Relaxed structures from a DFT study of Se on Ge's site at the 30° Shockley partial in Ge (Fd-3m)

They can include metastable forms and reference structures, such as a clean host or a free molecule. Learned potentials proposed many of the starting structures, and made any amorphous part.

The defect in the dipole's cell (Ge575Se), relaxed in r2SCAN:
576
Lattice="21.4749 -19.7064 0.976 20.3655 19.7064 -0.8394 0 0 16.0607" pbc="T T T"
Ge 12.506 6.932 -0.277
Ge 12.513 9.415 -0.321
Ge 28.772 10.258 -0.299
Ge 17.227 6.144 -0.157
Ge 26.503 6.956 -0.209
Ge 26.475 9.408 -0.212
Ge 14.851 10.234 -0.209
Ge 21.845 10.234 -0.15
Ge 14.874 12.706 -0.188
Ge 24.166 13.514 -0.152
Ge 17.284 3.686 -0.088
Ge 24.255 3.682 -0.082
Ge 24.196 6.137 -0.141
Ge 19.549 6.958 -0.132
Ge 19.526 9.416 -0.149
Ge 21.851 12.693 -0.12
Ge 17.214 13.518 -0.126
Ge 17.27 15.981 -0.053
Ge 24.202 15.971 -0.084
Ge 21.952 2.858 -0.049
Ge 19.61 16.808 -0.03
Ge 26.632 -0.466 0.121
Ge 19.769 -0.416 0.09
Ge 15.205 0.404 0.078
Ge 22.075 0.403 0.067
Ge 19.897 -2.872 0.201
Ge 12.939 -0.429 0.156
Ge 28.899 0.349 0.21
Ge 24.542 -3.718 0.26
Ge 12.972 -2.899 0.286
Ge 26.859 -2.911 0.322
Ge 29.322 -6.987 0.465
Ge 10.747 -6.298 0.45
Ge 10.741 -3.892 0.454
Ge 8.409 -7.018 0.573
Ge 31.673 -6.178 0.6
Ge 31.707 -3.711 0.61
Ge 6.138 -2.892 0.693
Ge 34.05 -2.848 0.896
Ge 6.201 -0.408 0.869
Ge 3.944 0.427 0.964
Ge 41.256 -0.423 1.085
Ge 38.958 0.415 1.131
Ge 4.227 2.884 1.196
Ge 34.233 -0.387 1.319
Ge 6.598 3.681 1.282
Ge 6.645 6.146 1.374
Ge 34.55 3.765 1.467
Ge 34.575 6.204 1.516
Ge 8.996 6.924 1.593
Ge 29.958 6.999 1.633
Ge 32.246 2.985 1.672
Ge 29.942 9.443 1.67
Ge 11.354 10.231 1.675
Ge 9.6 -0.65 1.793
Ge 11.438 2.808 1.759
Ge 13.759 3.667 1.84
Ge 27.721 3.665 1.826
Ge 13.715 6.131 1.758
Ge 27.671 6.131 1.781
Ge 16.043 6.956 1.835
Ge 16.029 9.42 1.812
Ge 25.313 10.228 1.804
Ge 25.311 12.679 1.834
Ge 18.463 2.862 1.944
Ge 25.417 2.856 1.929
Ge 20.776 3.679 1.946
Ge 20.716 6.136 1.884
Ge 23.029 6.955 1.866
Ge 23.002 9.41 1.853
Ge 18.358 10.236 1.856
Ge 18.372 12.698 1.884
Ge 20.698 13.518 1.897
Ge 23.069 16.808 1.947
Ge 20.748 15.977 1.969
Ge 16.297 -0.419 2.138
Ge 23.209 -0.428 2.105
Ge 11.753 0.382 2.137
Ge 18.598 0.408 2.096
Ge 25.49 0.4 2.094
Ge 18.747 -16.82 2.169
Ge 21.074 -15.992 2.157
Ge 21.128 -13.533 2.238
Ge 21.059 -3.698 2.227
Ge 16.426 -2.876 2.229
Ge 23.367 -2.882 2.243
Ge 30.088 -0.436 2.166
Ge 16.517 -12.69 2.29
Ge 23.456 -12.716 2.262
Ge 23.473 -10.256 2.3
Ge 16.519 -10.24 2.322
Ge 18.83 -9.424 2.289
Ge 18.807 -6.969 2.283
Ge 25.789 -6.985 2.344
Ge 14.173 -6.165 2.341
Ge 21.119 -6.154 2.279
Ge 14.131 -3.71 2.29
Ge 11.894 -9.46 2.439
Ge 25.803 -9.447 2.356
Ge 28.12 -6.172 2.437
Ge 28.074 -3.709 2.368
Ge 9.581 -3.007 2.428
Ge 32.231 0.638 2.36
Ge 30.493 -10.3 2.533
Ge 11.881 -7.02 2.469
Ge 30.4 -2.868 2.481
Ge 32.856 -7.002 2.628
Ge 7.251 -6.209 2.597
Ge 7.274 -3.772 2.647
Ge 35.195 -6.177 2.795
Ge 7.573 0.374 2.798
Ge 35.246 -3.709 2.88
Ge 37.609 -2.9 2.948
Ge 2.821 -0.425 2.958
Ge 0.535 0.416 3.01
Ge 37.883 -0.438 3.153
Ge 35.626 0.399 3.23
Ge 7.799 2.82 3.272
Ge 35.693 2.885 3.416
Ge 33.425 7.016 3.543
Ge 31.092 3.886 3.644
Ge 10.177 6.07 3.637
Ge 10.173 3.576 3.692
Ge 31.088 6.295 3.658
Ge 12.516 6.92 3.744
Ge 12.523 9.399 3.707
Ge 28.785 10.247 3.704
Ge 26.506 6.963 3.795
Ge 26.479 9.417 3.796
Ge 14.855 10.231 3.812
Ge 14.879 12.703 3.839
Ge 14.956 2.853 3.894
Ge 28.868 2.886 3.853
Ge 17.279 3.678 3.933
Ge 24.253 3.685 3.932
Ge 17.222 6.138 3.861
Ge 24.198 6.141 3.872
Ge 19.544 6.955 3.885
Ge 19.524 9.415 3.866
Ge 21.844 10.235 3.865
Ge 21.855 12.695 3.893
Ge 17.216 13.513 3.9
Ge 24.173 13.518 3.859
Ge 24.219 15.977 3.926
Ge 21.95 2.862 3.967
Ge 17.272 15.974 3.978
Ge 19.607 16.806 3.995
Ge 19.777 -0.416 4.111
Ge 26.633 -0.423 4.126
Ge 15.089 0.402 4.131
Ge 22.065 0.407 4.1
Ge 28.895 0.418 4.081
Ge 22.212 -16.819 4.156
Ge 17.629 -15.98 4.204
Ge 24.553 -15.991 4.188
Ge 17.593 -3.696 4.241
Ge 19.893 -2.871 4.221
Ge 12.777 -0.454 4.236
Ge 17.666 -13.522 4.277
Ge 24.615 -13.53 4.273
Ge 19.982 -12.704 4.256
Ge 26.956 -12.722 4.346
Ge 19.989 -10.245 4.293
Ge 15.364 -9.42 4.34
Ge 22.31 -9.43 4.304
Ge 15.343 -6.97 4.338
Ge 22.289 -6.972 4.296
Ge 24.611 -6.161 4.333
Ge 17.649 -6.15 4.291
Ge 24.555 -3.703 4.272
Ge 12.976 -2.901 4.308
Ge 26.87 -2.872 4.327
Ge 13.065 -10.26 4.416
Ge 26.983 -10.254 4.378
Ge 29.324 -9.446 4.508
Ge 29.335 -6.963 4.469
Ge 10.7 -6.167 4.473
Ge 10.685 -3.705 4.486
Ge 31.692 -3.623 4.535
Ge 8.404 -7.013 4.582
Ge 31.675 -6.116 4.576
Ge 6.178 -2.921 4.699
Ge 6.388 -0.455 4.818
Ge 34.081 -2.859 4.881
Ge 4.082 0.407 4.933
Ge 32.317 0.648 4.926
Ge 41.239 -0.428 5.149
Ge 34.457 -0.418 5.219
Ge 38.964 0.417 5.209
Ge 4.248 2.875 5.201
Ge 6.612 3.674 5.277
Ge 34.59 3.787 5.443
Ge 6.654 6.144 5.378
Ge 34.592 6.224 5.523
Ge 32.293 3.013 5.552
Ge 9.001 6.93 5.601
Ge 29.941 7.05 5.692
Ge 29.937 9.48 5.708
Ge 11.348 10.259 5.677
Ge 11.407 2.79 5.79
Ge 27.697 3.722 5.844
Ge 13.706 6.118 5.785
Ge 27.657 6.174 5.806
Ge 16.028 9.413 5.832
Ge 25.311 10.23 5.815
Ge 13.742 3.648 5.865
Ge 20.719 6.138 5.9
Ge 16.037 6.947 5.854
Ge 23.031 6.956 5.881
Ge 23.002 9.41 5.867
Ge 18.359 10.23 5.874
Ge 18.377 12.692 5.903
Ge 25.305 12.679 5.852
Ge 20.704 13.516 5.913
Ge 30.289 -0.366 5.954
Ge 18.471 2.864 5.962
Ge 25.412 2.871 5.951
Ge 20.782 3.682 5.965
Ge 20.756 15.976 5.984
Ge 23.081 16.807 5.959
Ge 16.335 -0.418 6.119
Ge 23.217 -0.418 6.132
Ge 18.627 0.411 6.105
Ge 25.499 0.416 6.113
Ge 18.755 -16.814 6.194
Ge 21.078 -15.983 6.181
Ge 21.067 -3.691 6.242
Ge 16.432 -2.874 6.241
Ge 21.133 -13.524 6.257
Ge 16.532 -12.677 6.299
Ge 23.459 -12.703 6.28
Ge 16.527 -10.228 6.337
Ge 23.481 -10.241 6.316
Ge 18.838 -9.415 6.306
Ge 18.812 -6.961 6.302
Ge 21.125 -6.146 6.296
Ge 14.139 -3.708 6.314
Ge 23.377 -2.872 6.257
Ge 11.58 0.356 6.26
Ge 11.896 -9.452 6.426
Ge 25.812 -9.428 6.372
Ge 11.887 -7.017 6.432
Ge 25.808 -6.962 6.355
Ge 14.181 -6.161 6.35
Ge 28.141 -6.138 6.442
Ge 28.109 -3.665 6.365
Ge 30.442 -2.804 6.449
Ge 30.495 -10.29 6.543
Ge 32.842 -6.963 6.622
Ge 7.244 -6.215 6.616
Ge 9.548 -2.995 6.576
Ge 7.251 -3.78 6.693
Ge 35.186 -6.165 6.814
Ge 35.232 -3.695 6.902
Ge 2.886 -0.424 6.931
Ge 7.387 0.412 6.921
Ge 37.591 -2.889 6.967
Ge 0.598 0.416 7.003
Ge 37.787 -0.419 7.197
Ge 9.528 -0.644 7.253
Ge 35.512 0.456 7.277
Ge 7.762 2.844 7.306
Ge 35.667 2.925 7.433
Ge 31.144 3.776 7.605
Ge 31.129 6.222 7.645
Ge 33.435 7.034 7.552
Ge 10.154 3.586 7.713
Ge 10.167 6.079 7.654
Ge 12.511 9.423 7.718
Ge 28.767 10.275 7.724
Ge 28.877 2.921 7.836
Ge 12.505 6.938 7.758
Ge 26.491 6.986 7.817
Ge 26.469 9.431 7.814
Ge 14.852 10.235 7.826
Ge 29.047 0.469 7.903
Ge 14.971 2.852 7.907
Ge 17.286 3.687 7.947
Ge 17.229 6.144 7.877
Ge 24.194 6.143 7.893
Ge 19.55 6.959 7.902
Ge 19.528 9.417 7.885
Ge 21.847 10.235 7.883
Ge 14.873 12.707 7.852
Ge 21.852 12.693 7.913
Ge 17.214 13.518 7.911
Ge 24.168 13.512 7.88
Ge 24.202 15.97 7.949
Ge 21.955 2.861 7.989
Ge 24.255 3.688 7.956
Ge 17.269 15.98 7.989
Ge 19.611 16.808 8.008
Ge 19.784 -0.41 8.149
Ge 26.762 -0.4 8.083
Ge 15.203 0.405 8.117
Ge 22.096 0.408 8.145
Ge 22.23 -16.818 8.168
Ge 17.622 -15.974 8.221
Ge 24.568 -15.99 8.195
Ge 19.905 -2.865 8.242
Ge 12.937 -0.428 8.19
Ge 17.666 -13.515 8.293
Ge 24.623 -13.529 8.282
Ge 19.984 -12.698 8.273
Ge 19.998 -10.239 8.308
Ge 22.318 -9.421 8.32
Ge 22.304 -6.961 8.309
Ge 17.648 -6.14 8.308
Ge 24.627 -6.145 8.344
Ge 17.598 -3.685 8.259
Ge 24.579 -3.684 8.281
Ge 12.972 -2.897 8.317
Ge 26.899 -2.854 8.328
Ge 26.964 -12.725 8.356
Ge 26.988 -10.252 8.39
Ge 13.055 -10.228 8.429
Ge 15.366 -9.415 8.355
Ge 15.34 -6.966 8.355
Ge 29.326 -9.437 8.519
Ge 29.334 -6.952 8.48
Ge 10.748 -6.293 8.48
Ge 10.741 -3.889 8.484
Ge 31.683 -3.601 8.534
Ge 8.407 -7.005 8.598
Ge 31.669 -6.096 8.586
Ge 6.139 -2.895 8.726
Ge 34.052 -2.828 8.897
Ge 6.198 -0.409 8.903
Ge 3.94 0.427 9.001
Ge 41.273 -0.424 9.141
Ge 38.984 0.417 9.202
Ge 4.227 2.885 9.229
Ge 34.346 -0.373 9.263
Ge 6.598 3.684 9.313
Ge 6.645 6.151 9.404
Ge 34.575 3.798 9.477
Ge 34.597 6.233 9.537
Ge 32.255 3.09 9.632
Ge 8.996 6.934 9.62
Ge 29.957 7.055 9.66
Ge 29.942 9.484 9.698
Ge 11.34 10.276 9.697
Ge 9.597 -0.651 9.821
Ge 11.436 2.808 9.789
Ge 27.711 3.748 9.837
Ge 13.714 6.134 9.789
Ge 27.67 6.194 9.806
Ge 16.028 9.423 9.846
Ge 25.316 10.229 9.842
Ge 30.172 -0.387 9.895
Ge 13.758 3.669 9.871
Ge 20.719 6.137 9.918
Ge 16.042 6.959 9.867
Ge 23.031 6.957 9.902
Ge 23.005 9.411 9.887
Ge 18.358 10.238 9.889
Ge 18.37 12.7 9.92
Ge 25.313 12.679 9.869
Ge 20.698 13.518 9.931
Ge 32.312 0.708 10.046
Ge 18.468 2.864 9.979
Ge 25.444 2.868 9.961
Ge 20.781 3.681 9.982
Ge 20.746 15.977 10.005
Ge 23.07 16.806 9.982
Ge 23.352 -0.402 10.149
Ge 18.6 0.41 10.139
Ge 25.693 0.422 10.148
Ge 18.759 -16.815 10.203
Ge 21.082 -15.986 10.191
Ge 16.298 -0.417 10.175
Ge 11.748 0.382 10.168
Ge 21.135 -13.526 10.27
Ge 16.536 -12.669 10.316
Ge 23.462 -12.707 10.293
Ge 23.482 -10.244 10.33
Ge 18.846 -9.406 10.318
Ge 18.826 -6.952 10.312
Ge 21.141 -6.134 10.309
Ge 14.134 -3.703 10.322
Ge 21.095 -3.676 10.258
Ge 16.429 -2.871 10.262
Ge 23.416 -2.859 10.276
Ge 16.534 -10.22 10.351
Ge 25.812 -9.43 10.385
Ge 25.808 -6.963 10.369
Ge 14.178 -6.155 10.372
Ge 28.103 -3.671 10.378
Ge 11.901 -9.443 10.469
Ge 11.885 -7.007 10.499
Ge 28.136 -6.141 10.457
Ge 9.581 -3.007 10.459
Ge 30.416 -2.797 10.451
Ge 30.491 -10.285 10.557
Ge 32.829 -6.937 10.644
Ge 7.254 -6.213 10.632
Ge 7.275 -3.775 10.68
Ge 35.181 -6.155 10.824
Ge 7.573 0.374 10.828
Ge 35.215 -3.686 10.909
Ge 37.588 -2.893 10.98
Ge 2.822 -0.427 11.002
Ge 0.535 0.415 11.062
Ge 37.838 -0.431 11.204
Ge 35.562 0.399 11.293
Ge 7.799 2.821 11.302
Ge 35.681 2.887 11.436
Ge 31.133 3.977 11.643
Ge 33.452 7.048 11.567
Ge 10.172 3.58 11.721
Ge 10.175 6.076 11.664
Ge 31.115 6.363 11.67
Ge 12.513 9.419 11.726
Ge 28.791 10.245 11.748
Ge 28.915 2.993 11.821
Ge 12.511 6.934 11.768
Ge 26.513 6.966 11.842
Ge 26.483 9.419 11.838
Ge 14.848 10.243 11.84
Ge 29.331 0.58 11.949
Ge 14.955 2.853 11.923
Ge 17.221 6.139 11.891
Ge 24.207 6.139 11.905
Ge 19.544 6.956 11.916
Ge 19.525 9.416 11.898
Ge 21.846 10.235 11.897
Ge 14.864 12.716 11.868
Ge 21.857 12.694 11.925
Ge 17.206 13.52 11.931
Ge 24.176 13.515 11.894
Ge 21.967 2.863 11.998
Ge 17.277 3.679 11.962
Ge 24.27 3.683 11.964
Ge 17.254 15.982 12.01
Ge 24.222 15.974 11.959
Ge 19.594 16.807 12.027
Ge 19.817 -0.41 12.132
Ge 22.121 0.409 12.116
Ge 22.21 -16.82 12.193
Ge 17.621 -15.979 12.229
Ge 24.552 -15.991 12.221
Ge 19.909 -2.865 12.248
Ge 26.974 -0.342 12.202
Ge 15.081 0.402 12.16
Ge 17.666 -13.519 12.306
Ge 24.614 -13.53 12.304
Ge 19.983 -12.697 12.287
Ge 19.998 -10.235 12.323
Ge 22.32 -9.416 12.334
Ge 22.312 -6.951 12.325
Ge 17.66 -6.139 12.319
Ge 17.605 -3.688 12.269
Ge 24.618 -3.661 12.307
Ge 12.974 -2.9 12.339
Ge 12.771 -0.454 12.265
Ge 26.955 -12.721 12.376
Ge 26.981 -10.252 12.407
Ge 13.082 -10.236 12.443
Ge 15.379 -9.402 12.369
Ge 15.354 -6.957 12.367
Ge 24.64 -6.133 12.362
Ge 26.954 -2.824 12.366
Ge 29.322 -9.442 12.535
Ge 29.326 -6.96 12.496
Ge 10.701 -6.167 12.506
Ge 10.684 -3.705 12.518
Ge 8.407 -7.015 12.622
Ge 31.647 -6.068 12.613
Ge 31.65 -3.554 12.584
Ge 32.06 0.717 12.552
Ge 6.181 -2.924 12.732
Ge 6.395 -0.458 12.85
Ge 34.04 -2.832 12.914
Ge 4.091 0.406 12.965
Ge 34.189 -0.371 13.207
Ge 41.205 -0.427 13.192
Ge 4.249 2.874 13.232
Ge 38.914 0.414 13.259
Ge 6.612 3.675 13.308
Ge 6.653 6.144 13.408
Ge 32.282 2.972 13.522
Ge 34.574 3.775 13.462
Ge 34.585 6.214 13.551
Ge 9 6.93 13.63
Ge 29.963 7.019 13.736
Ge 11.342 10.265 13.703
Ge 11.406 2.791 13.818
Ge 13.703 6.121 13.807
Ge 27.678 6.143 13.843
Ge 29.945 9.457 13.751
Ge 13.74 3.65 13.89
Ge 27.727 3.681 13.868
Ge 20.72 6.137 13.928
Ge 16.034 6.95 13.881
Ge 23.033 6.953 13.91
Ge 16.025 9.416 13.856
Ge 23.004 9.408 13.899
Ge 18.356 10.231 13.902
Ge 25.314 10.225 13.855
Ge 18.375 12.693 13.929
Ge 25.308 12.674 13.888
Ge 20.702 13.516 13.941
Ge 18.472 2.863 13.988
Ge 25.431 2.861 13.982
Ge 20.783 3.681 13.99
Ge 20.754 15.975 14.01
Ge 23.08 16.807 13.987
Ge 16.335 -0.42 14.136
Ge 23.281 -0.418 14.14
Ge 18.627 0.41 14.113
Ge 25.593 0.405 14.109
Ge 18.734 -16.819 14.226
Ge 21.062 -15.989 14.213
Ge 21.122 -13.531 14.288
Ge 16.525 -12.681 14.328
Ge 23.449 -12.713 14.31
Ge 23.469 -10.254 14.346
Ge 18.838 -9.415 14.336
Ge 18.816 -6.961 14.33
Ge 21.13 -6.145 14.325
Ge 14.139 -3.71 14.343
Ge 21.078 -3.688 14.268
Ge 16.432 -2.875 14.267
Ge 23.393 -2.873 14.282
Ge 11.579 0.357 14.29
Ge 16.527 -10.231 14.366
Ge 25.799 -9.451 14.403
Ge 25.787 -6.992 14.39
Ge 14.181 -6.163 14.38
Ge 28.061 -3.744 14.425
Ge 11.899 -9.458 14.458
Ge 11.888 -7.022 14.464
Ge 28.118 -6.198 14.485
Se 30.214 -0.628 14.497
Ge 30.491 -10.291 14.571
Ge 32.828 -6.955 14.649
Ge 9.549 -2.996 14.609
Ge 7.247 -6.219 14.653
Ge 7.253 -3.783 14.727
Ge 30.409 -3.03 14.653
Ge 35.17 -6.154 14.844
Ge 35.207 -3.68 14.928
Ge 37.566 -2.883 14.999
Ge 2.887 -0.425 14.957
Ge 0.598 0.414 15.025
Ge 7.393 0.413 14.951
Ge 37.655 -0.407 15.222
Ge 9.531 -0.645 15.286
Ge 35.318 0.452 15.302
Ge 7.764 2.844 15.336
Ge 35.623 2.91 15.468
Ge 31.164 3.646 15.646
Ge 33.422 7 15.585
Ge 10.155 3.586 15.743
Ge 10.167 6.079 15.684
Ge 31.133 6.126 15.688
Ge 28.883 2.811 15.869
Ge 14.969 2.852 15.933
Ge 22.223 -16.821 16.196
Ge 24.563 -15.995 16.223
Ge 17.589 -15.99 16.253
Ge 17.647 -13.53 16.324
Ge 24.618 -13.535 16.311
Ge 19.968 -12.711 16.304
Ge 19.985 -10.252 16.34
Ge 22.286 -6.98 16.342
Ge 17.641 -6.15 16.336
Ge 17.591 -3.693 16.285
Ge 26.96 -12.736 16.387
Ge 26.979 -10.267 16.422
Ge 15.357 -9.432 16.385
Ge 22.305 -9.438 16.351
Ge 15.333 -6.979 16.385
Ge 24.606 -6.174 16.38
Ge 13.045 -10.254 16.461
Ge 29.32 -9.464 16.556
